Q: What does LAK on r2SCAN geometries give for a Zn atom (neighbours O at 1.92, 1.94, 2.01 and 2.07 Å; H at 1.83 Å; nearest metal Zn at 2.90 Å; 1.83 Å from the defect) at interstitial H (charge 0; as H on metal; nearest metals Zn at 1.8 Å, Ga at 2.2 Å, Zn at 2.4 Å, Zn at 2.6 Å and Ga at 2.7 Å) in non-crystalline InGaZnO₄ formed by cooling at 3 kelvin per picosecond (remark: a learned potential made the glass; the isotropic part lacks core polarization; this form is never the stable one in HSE06)?
A: The isotropic ⁶⁷Zn hyperfine coupling is -47.3 MHz, the principal ⁶⁷Zn hyperfine value (smallest in size) is -31.9 MHz, the principal ⁶⁷Zn hyperfine value (middle in size) is -49.0 MHz and the principal ⁶⁷Zn hyperfine value (largest in size) is -60.9 MHz.